First-principles data

| formula | system | method | remark | outward kinetic energy left to the SiHCl2 once it has escaped (estimated after a recoil of 4.356 eV) [eV] |
|---|---|---|---|---|
| HCl-modified H:Si(100)-(2×1) (2.5 added HCl/nm², originally one H per dimer atom) | recoil ejection of SiHCl2 from the surface, SiHCl2 with 1 Si-Si bond to the surface given a translational kick straight out along the normal, its Si starting 1.08 Å under the highest atom, in a 1.18 nm² cell at 0 K | r2SCAN molecular dynamics | not checked against measurements | 0.07 |